Calculated properties

HfO2/GaN(0001) interface, Ga atom (bonded to 3 N at 2.05 to 2.08 Å and 1 Hf at 2.96 Å; 3.8 Å from the defect's centre; 0.6 Å into the GaN from the interface at the Ga face (0001) of GaN) at an O vacancy (charge 0; 2.5 Å into the amorphous HfO2 from the interface at the Ga face (0001) of GaN) in a stack by HSE06 ΔSCF (remark: atoms' shifts narrowly missed their lab check; one small model of the interface; atoms move off their sites) => Ga 2p XPS chemical shift relative to the average binding energy inside defect-free GaN -1.07 eV
amorphous In-Ga-O with In:Ga = 1:2, Ga atom (with a share of the trapped electrons; neighbours O at 1.85, 1.96 and 1.98 Å; nearest metal In at 2.73 Å; 2.54 Å from the defect) at interstitial H (charge -1; as a hydroxyl; nearest metals Ga at 2.4 Å, Ga at 2.5 Å, Ga at 2.5 Å, In at 2.9 Å and Ga at 3.2 Å) by LAK ΔSCF on r2SCAN geometries (remark: not checked against measurements; a learned potential made the glass; metals trap two of the electrons, and in HSE06 such forms are almost never as stable as charge +1; without the cell's charged background, about 0.2 eV higher per unit of positive charge) => ΔE_B(Ga 2p) with respect to the pristine-film Ga average -0.85 eV
amorphous Ga-Zn-O with Ga:Zn = 2:1, Ga atom (neighbours O at 1.88, 1.89 and 1.98 Å; H at 1.55 Å; nearest metal Ga at 3.02 Å; 1.55 Å from the defect) at interstitial H (charge -1; as H on metal; nearest metals Ga at 1.6 Å, Ga at 3.3 Å, Ga at 3.4 Å, Ga at 3.5 Å and Ga at 3.5 Å) by HSE06 ΔSCF on r2SCAN geometries (remark: not checked against measurements; a learned potential made the glass; usually not the lowest form at this charge; without the cell's charged background, about 0.2 eV higher per unit of positive charge) => ΔE_B(Ga 2p) with respect to the pristine-film Ga average 0.08 eV
amorphous Ga-Zn-O with Ga:Zn = 1:1, Ga atom (neighbours O at 1.79, 1.84, 1.85 and 1.90 Å; nearest metal Ga at 3.08 Å; 2.46 Å from the defect) at interstitial H (charge +1; as a hydroxyl; nearest metals Ga at 2.4 Å, Ga at 2.5 Å, Zn at 2.8 Å, Zn at 2.8 Å and Ga at 3.0 Å) by LAK ΔSCF on r2SCAN geometries (remark: not checked against measurements; a learned potential made the glass; without the cell's charged background, about 0.2 eV higher per unit of positive charge) => ΔE_B(Ga 2p) with respect to the pristine-film Ga average 0.26 eV
amorphous Ga2O3, Ga atom (with a share of the trapped electrons; neighbours O at 1.83, 1.87 and 1.97 Å; nearest metal Ga at 2.52 Å; 1.8 Å from the defect) at an O vacancy (charge 0; the missing O was bonded to 3 Ga; nearest metals Ga at 1.4 Å, Ga at 1.8 Å, Ga at 2.2 Å, Ga at 2.8 Å and Ga at 3.0 Å) by LAK ΔSCF on r2SCAN geometries (remark: not checked against measurements; a learned potential made the glass) => ΔE_B(Ga 2p) with respect to the pristine-film Ga average -0.48 eV
Al2O3/GaN(0001) interface, Ga atom (bonded to 1 O at 1.91 Å, 2 N at 1.92 to 1.93 Å and 1 F at 1.95 Å; bonded to the added F; 0.6 Å into the GaN from the interface at the Ga face (0001) of GaN) at an N vacancy with added F (charge 0; 0.4 Å into the GaN from the interface at the Ga face (0001) of GaN) in a stack by PBEsol ΔSCF on HSE06 geometries (remark: atoms' shifts narrowly missed their lab check; one small model of the interface; the glass has partly ordered) => Ga 2p XPS chemical shift relative to the average binding energy inside defect-free GaN 0.98 eV, Ga 2p binding energy shift due to initial-state effects, relative to the line averaged over the GaN interior before the defect is introduced 0.68 eV, Ga 2p core-level shift due to final-state screening, measured from the interior average of the GaN with the defect absent 0.30 eV
amorphous Ga-Zn-O with Ga:Zn = 1:5, Ga atom (neighbours O at 1.83, 1.85 and 1.90 Å; H at 1.65 Å; nearest metal Ga at 3.09 Å; 1.65 Å from the defect) at an O vacancy holding one H (charge +1; as H on metal; the missing O was bonded to 1 Ga and 2 Zn; nearest metals Ga at 1.8 Å, Zn at 1.9 Å, Zn at 2.4 Å, Zn at 3.3 Å and Zn at 3.6 Å) by r2SCAN ΔSCF (remark: not checked against measurements; a learned potential made the glass; without the cell's charged background, about 0.2 eV higher per unit of positive charge) => ΔE_B(Ga 2p) with respect to the pristine-film Ga average 0.44 eV
amorphous indium gallium zinc oxide with an atomic ratio of In:Ga:Zn = 2:3:1, Ga atom (neighbours O at 1.87, 1.88 and 1.93 Å; H at 1.53 Å; nearest metal Ga at 3.02 Å; 1.53 Å from the defect) at an O vacancy with one H 3.0 Å away (charge -1; as H on metal; the missing O was bonded to 2 Ga and 1 Zn; the metals nearest to the vacant site are Zn at 1.8 Å, In at 2.0 Å, In at 2.5 Å, Ga at 3.3 Å and Ga at 3.5 Å) by r2SCAN ΔSCF (remark: not checked against measurements; a learned potential made the glass; metals trap two of the electrons, and in HSE06 such forms are almost never as stable as charge +1; includes a lasting rearrangement of the glass; without the cell's charged background, about 0.2 eV higher per unit of positive charge) => ΔE_B(Ga 2p) with respect to the pristine-film Ga average 0.13 eV
amorphous indium gallium zinc oxide with an atomic ratio of In:Ga:Zn = 1:3:6, Ga atom (neighbours O at 1.82, 1.83 and 1.88 Å; H at 1.61 Å; nearest metal Zn at 2.91 Å; 1.61 Å from the defect) at an O vacancy holding two H (charge 0; as two H on metals; the missing O was bonded to 1 Ga and 3 Zn; nearest metals Ga at 1.6 Å, Zn at 2.1 Å, Zn at 2.2 Å, Zn at 2.7 Å and Zn at 3.4 Å) by LAK ΔSCF on r2SCAN geometries (remark: not checked against measurements; a learned potential made the glass) => ΔE_B(Ga 2p) with respect to the pristine-film Ga average 0.09 eV
Al0.25Ga0.75N/GaN(0001) with the Al0.25Ga0.75N coherently strained to the substrate, Ga atom (bonded to 3 N at 1.86 to 1.87 Å; 2.4 Å from the defect's centre; 3.4 Å into the GaN from the interface at the Ga face (0001) of GaN) at an N vacancy (charge +3; 4.2 Å into the GaN from the interface at the Ga face (0001) of GaN) in a stack by r2SCAN ΔSCF on HSE06 geometries (remark: atoms' shifts narrowly missed their lab check; one small model of the interface; the alloy is an ordered stand-in; a final state kept from drawing electrons into an empty level) => ΔE_B(Ga 2p) relative to the same atom in the defect-free system 1.82 eV
low-density a-InGaZnO4 (ρ = 5.24 g/cm³), Ga atom (neighbours O at 1.84, 1.86 and 1.89 Å; H at 1.53 Å; nearest metal Zn at 2.85 Å; 1.53 Å from the defect) at an O vacancy with one H 3.9 Å away (charge -1; as H on metal; the missing O was bonded to 2 In and 1 Ga; the metals nearest to the vacant site are In at 1.6 Å, In at 2.0 Å, In at 2.9 Å, In at 3.5 Å and Ga at 3.5 Å) by r2SCAN ΔSCF (remark: not checked against measurements; a learned potential made the glass; metals trap two of the electrons, and in HSE06 such forms are almost never as stable as charge +1; without the cell's charged background, about 0.2 eV higher per unit of positive charge) => ΔE_B(Ga 2p) with respect to the pristine-film Ga average 0.30 eV
amorphous In-Ga-O with In:Ga = 1:5, Ga atom (neighbours O at 1.85, 1.87, 1.91, 1.97 and 2.09 Å; nearest metal Ga at 2.87 Å), defect-free, melt-quenched sample 3 by LAK ΔSCF on r2SCAN geometries (remark: not checked against measurements; a learned potential made the glass) => ΔE_B(Ga 2p) with respect to the pristine-film Ga average -0.08 eV
GaN capped with Si3N4 on its polar surfaces, Ga atom (bonded to 1 H at 1.81 Å and 4 N at 1.97 to 2.02 Å; bonded to the added H; 4.0 Å into the GaN from the interface at the N face (000-1) of GaN) at interstitial H (charge -1; 4.7 Å into the GaN from the interface at the N face (000-1) of GaN) in a stack by PBEsol ΔSCF on HSE06 geometries (remark: atoms' shifts narrowly missed their lab check; one small model of the interface) => ΔE_B(Ga 2p) relative to the same atom in the defect-free system -0.68 eV, initial-state term of ΔE_B(Ga 2p) relative to the same atom in the defect-free model -0.65 eV, ΔE_B^final(Ga 2p), screening term only, vs. the same atom without the defect -0.03 eV
amorphous Al2O3 on (-201) β-Ga2O3, Ga atom (bonded to 5 O at 1.95 to 2.23 Å and 1 Ga at 2.61 Å; 1.9 Å from the defect's centre; 2.1 Å into the β-Ga2O3 from the interface) at an O vacancy (charge 0; 0.8 Å into the β-Ga2O3 from the interface) in a stack by PBEsol ΔSCF on HSE06 geometries (remark: atoms' shifts narrowly missed their lab check; one small model of the interface; the glass has partly ordered) => Ga 2p core-level shift relative to the mean line in defect-free β-Ga2O3 -0.28 eV, initial-state part of the Ga 2p shift (relative to the mean line inside the β-Ga2O3 without the defect) 0.24 eV, final-state (screening) part of the Ga 2p shift (relative to the mean line inside the β-Ga2O3 without the defect) -0.52 eV
amorphous Ga-Zn oxide (Ga:Zn = 5:1), Ga atom (neighbours O at 1.92, 1.98, 2.00, 2.01 and 2.06 Å; H at 1.64 Å; nearest metal Ga at 2.74 Å; 1.64 Å from the defect) at interstitial H (charge -1; as H on metal; nearest metals Ga at 1.6 Å, Ga at 1.7 Å, Ga at 2.8 Å, Ga at 3.0 Å and Ga at 3.1 Å) by HSE06 ΔSCF on r2SCAN geometries (remark: not checked against measurements; a learned potential made the glass; usually not the lowest form at this charge; without the cell's charged background, about 0.2 eV higher per unit of positive charge) => ΔE_B(Ga 2p) with respect to the pristine-film Ga average -0.58 eV
amorphous In-Ga-O with In:Ga = 1:1, Ga atom (with a share of the trapped electrons; neighbours O at 1.87, 2.08 and 2.11 Å; nearest metal In at 2.96 Å; 3.32 Å from the defect) at an O vacancy holding one H (charge -1; as H on metal; the missing O was bonded to 3 In and 1 Ga; nearest metals Ga at 1.9 Å, In at 2.4 Å, In at 2.6 Å, In at 2.7 Å and In at 3.1 Å) by HSE06 ΔSCF on r2SCAN geometries (remark: not checked against measurements; a learned potential made the glass; it may ionize in a larger cell; metals trap two of the electrons, and in HSE06 such forms are almost never as stable as charge +1; includes a lasting rearrangement of the glass; without the cell's charged background, about 0.2 eV higher per unit of positive charge) => ΔE_B(Ga 2p) with respect to the pristine-film Ga average -0.83 eV
zinc-blende GaP (F-43m), Te on P's site next to a vacancy of P, charge 0, atom: Ga with 2 P at 2.40 Å, 1 Ga at 2.61 Å and 1 Te at 2.99 Å, 1.9 Å from the defect by PBEsol ΔSCF on r2SCAN geometries (remark: such values missed their lab check, which had only other elements; one k-point can split like atoms by about 0.3 eV) => Ga 2p core-level binding energy shift from the defect-free crystal -0.03 eV
4H-silicon carbide, Ga_Si–C_i complex, 4H polytype, charge +1, on the Si site with 4 C at 1.89 to 1.90 Å and the C site with 4 Si at 1.89 Å, atom: Ga with 5 C at 1.95 to 2.47 Å, part of the defect by HSE06 ΔSCF on r2SCAN geometries (remark: such values missed their lab check, which had only other elements) => Ga 2p core-level shift with respect to Ga_Si in the -1 charge state 1.55 eV
amorphous In-Ga-O with In:Ga = 2:1, Ga atom (neighbours O at 1.83, 1.83, 1.90 and 1.92 Å; nearest metal In at 3.22 Å; 2.23 Å from the defect) at interstitial H (charge +1; as a hydroxyl; nearest metals Ga at 2.2 Å, Ga at 2.5 Å, In at 2.7 Å, In at 2.8 Å and Ga at 2.8 Å) by LAK ΔSCF on r2SCAN geometries (remark: not checked against measurements; a learned potential made the glass; without the cell's charged background, about 0.2 eV higher per unit of positive charge) => ΔE_B(Ga 2p) with respect to the pristine-film Ga average 0.29 eV
amorphous In-Ga-Zn oxide (In:Ga:Zn = 1:1:4), metal with a share of the trapped electrons at an O vacancy (charge 0) by LAK ΔSCF on r2SCAN geometries (remark: not checked against measurements; a learned potential made the glass; some sites include a lasting rearrangement of the glass) => average Ga 2p chemical shift at 12 gallium sites from the mean gallium binding energy in the defect-free film -0.31 eV, lowest Ga 2p binding energy shift among 12 Ga sites with respect to the Ga average in the defect-free film -0.66 eV, ΔBE(Ga 2p) relative to the Ga mean in the defect-free film (max of 12 Ga sites) -0.01 eV, Ga 2p binding energy shift scatter (1σ, 12 sites where the selected atom is Ga) 0.17 eV
amorphous In-Ga-Zn oxide (In:Ga:Zn = 4:2:3), Ga atom (neighbours O at 1.84 and 1.88 Å; H at 1.56 and 1.67 Å; nearest metal Zn at 2.93 Å; 1.55 Å from the defect) at an O vacancy holding two H (charge 0; as two H on metals; the missing O was bonded to 1 In, 1 Ga and 2 Zn; nearest metals Ga at 1.6 Å, Zn at 1.9 Å, In at 2.5 Å, Zn at 2.7 Å and Zn at 3.4 Å) by HSE06 ΔSCF on r2SCAN geometries (remark: not checked against measurements; a learned potential made the glass) => ΔE_B(Ga 2p) with respect to the pristine-film Ga average -0.10 eV
amorphous indium gallium zinc oxide with an atomic ratio of In:Ga:Zn = 2:1:3, nearest metal to an H on metal at interstitial H (charge -1) by r2SCAN ΔSCF (remark: not checked against measurements; a learned potential made the glass; without the cell's charged background, about 0.2 eV higher per unit of positive charge; some sites include a lasting rearrangement of the glass; most sites probably have a lower form) => average Ga 2p chemical shift at 5 gallium sites from the mean gallium binding energy in the defect-free film -0.18 eV, lowest Ga 2p binding energy shift among 5 Ga sites with respect to the Ga average in the defect-free film -0.42 eV, ΔBE(Ga 2p) relative to the Ga mean in the defect-free film (max of 5 Ga sites) 0.28 eV, average In 3d chemical shift at 6 indium sites from the mean indium binding energy in the defect-free film -0.15 eV, lowest In 3d binding energy shift among 6 In sites with respect to the In average in the defect-free film -0.31 eV, ΔBE(In 3d) relative to the In mean in the defect-free film (max of 6 In sites) 0.01 eV
amorphous Ga-Zn oxide (Ga:Zn = 1:2), Ga atom (with a share of the trapped electrons; neighbours O at 1.90, 1.90, 2.08 and 2.12 Å; nearest metal Zn at 2.85 Å; 1.8 Å from the defect) at an O vacancy (charge 0; the missing O was bonded to 1 Ga and 3 Zn; nearest metals Zn at 1.6 Å, Zn at 1.7 Å, Ga at 1.8 Å, Zn at 2.3 Å and Zn at 3.5 Å) by LAK ΔSCF on r2SCAN geometries (remark: not checked against measurements; a learned potential made the glass) => ΔE_B(Ga 2p) with respect to the pristine-film Ga average 0.08 eV
non-crystalline HfO2 layer over a non-crystalline InGaZn4O7 underlayer, Ga atom (bonded to 3 O at 1.81 to 1.84 Å and 1 N at 1.91 Å; bonded to the added N; 4.9 Å into the amorphous InGaZn4O7 from the interface) at N on O's site with added H (charge 0; 6.8 Å into the amorphous InGaZn4O7 from the interface) in a stack by r2SCAN ΔSCF on HSE06 geometries (remark: atoms' shifts narrowly missed their lab check; one small model of the interface) => ΔBE(Ga 2p) vs. the interior mean of defect-free amorphous InGaZn4O7 -0.53 eV
amorphous Al2O3 on amorphous In3GaZn2O8, Ga atom (bonded to 3 O at 1.78 to 1.81 Å and 1 F at 1.90 Å; bonded to the added F; 0.9 Å into the amorphous In3GaZn2O8 from the interface) at an O vacancy with added F (charge +1; 1.2 Å into the amorphous In3GaZn2O8 from the interface) in a stack by r2SCAN ΔSCF on HSE06 geometries (remark: atoms' shifts narrowly missed their lab check; one small model of the interface) => ΔBE(Ga 2p) vs. the interior mean of defect-free amorphous In3GaZn2O8 0.37 eV
CuAu-I ordered InGaAs2 (P-4m2), Sc on Ga's site, In and Ga in alternate (001) planes (the real alloy is mostly random), charge 0, atom: Ga with 4 As at 2.45 to 2.48 Å, 4.2 Å from the defect by r2SCAN ΔSCF (remark: such values missed their lab check, which had only other elements; one k-point can split like atoms by about 0.3 eV) => Ga 2p core-level binding energy shift from the defect-free crystal -0.02 eV, initial-state Ga 2p binding-energy shift with respect to the pristine crystal -0.02 eV, final-state term of the Ga 2p CLS (referenced to the defect-free bulk) 0.00 eV
wurtzite AlN (P63mc), Ga on Al's site next to Hf on Al's site, charge -1, atom: Ga with 3 N at 2.02 to 2.07 Å, part of the defect by r2SCAN ΔSCF (remark: such values missed their lab check, which had only other elements) => Ga 2p core-level shift with respect to Ga_Al in the 0 charge state -1.42 eV, Ga 2p initial-state CLS vs. Ga_Al (q = 0) -1.03 eV, core-hole screening contribution to the Ga 2p binding-energy shift with respect to substitutional Ga_Al with charge 0 -0.39 eV
HfO2 on GaAs(110), Ga atom (bonded to 1 O at 2.04 Å and 3 As at 2.42 to 2.49 Å; 2.4 Å from the defect's centre; 1.1 Å into the GaAs from the interface) at an As dangling bond (backed by three Ga) (charge -1; 0.7 Å into the GaAs from the interface) in a stack by HSE06 ΔSCF (remark: atoms' shifts narrowly missed their lab check; one small model of the interface) => ΔE_B(Ga 2p) relative to the same atom in the defect-free system -0.56 eV
non-crystalline Al2O3 layer over a non-crystalline InGaZnO4 underlayer, Ga atom (bonded to 4 O at 1.80 to 1.89 Å; 1.2 Å from the defect's centre; 0.8 Å into the amorphous InGaZnO4 from the interface) at an O vacancy with added 2 H (charge +4; 1.9 Å into the amorphous InGaZnO4 from the interface) in a stack by PBEsol ΔSCF on HSE06 geometries (remark: atoms' shifts narrowly missed their lab check; one small model of the interface; includes a wider rearrangement of the stack; atoms move off their sites; the passivant doesn't stay bonded at the defect) => ΔBE(Ga 2p) vs. the interior mean of defect-free amorphous InGaZnO4 1.65 eV, initial-state component of the Ga 2p binding-energy shift, referenced to the average peak position inside the pristine a-InGaZnO4 1.43 eV, core-hole relaxation contribution to the Ga 2p chemical shift vs. the defect-free a-InGaZnO4 interior average 0.22 eV
Al0.25Ga0.75N capped with SiO2 on its polar surfaces, Ga atom (bonded to 3 N at 1.92 to 2.01 Å and 1 O at 2.06 Å; 1.6 Å from the defect's centre; 0.7 Å into the Al0.25Ga0.75N from the interface at the metal face (0001) of Al0.25Ga0.75N) at a Ga dangling bond (backed by three N) with added F (charge 0; at the interface at the metal face (0001) of Al0.25Ga0.75N) in a stack by r2SCAN ΔSCF on HSE06 geometries (remark: atoms' shifts narrowly missed their lab check; one small model of the interface; the passivant doesn't stay bonded at the defect; the defect has rebonded away from its first site) => Ga 2p XPS chemical shift relative to the average binding energy inside defect-free Al0.25Ga0.75N 0.66 eV
GaN capped with SiO2 on its polar surfaces, Ga atom (bonded to 2 N at 2.14 to 2.17 Å with an angle of 96°; 2.3 Å from the defect's centre; 0.2 Å into the GaN from the interface at the Ga face (0001) of GaN) at an N vacancy (charge -1; 1.3 Å into the GaN from the interface at the Ga face (0001) of GaN) in a stack by PBEsol ΔSCF on HSE06 geometries (remark: atoms' shifts narrowly missed their lab check; one small model of the interface; atoms move off their sites) => Ga 2p XPS chemical shift relative to the average binding energy inside defect-free GaN -1.21 eV, Ga 2p binding energy shift due to initial-state effects, relative to the line averaged over the GaN interior before the defect is introduced -1.31 eV, Ga 2p core-level shift due to final-state screening, measured from the interior average of the GaN with the defect absent 0.10 eV
HZO (HfZrO4) (Pc, #7), Ga_Hf–Ta_Hf complex, polar orthorhombic phase, Hf and Zr in alternate (001) planes, charge -2, atom: Ga with 5 O at 1.99 to 2.47 Å, part of the defect by HSE06 ΔSCF on r2SCAN geometries (remark: such values missed their lab check, which had only other elements) => Ga 2p core-level shift with respect to Ga_Hf in the -1 charge state -2.00 eV